{"compound": "PtTe5TiY", "space_group": "P-3m1", "method": "r2SCAN+rVV10", "theoretical band gap [eV]": 0.00}
{"compound": "SrPb3Se4", "space_group": "Pm-3m", "method": "r2SCAN+rVV10", "density [g/cm³]": 7.27, "energy above competing phases [meV/atom]": -2, "cohesive energy [eV/atom]": 3.86}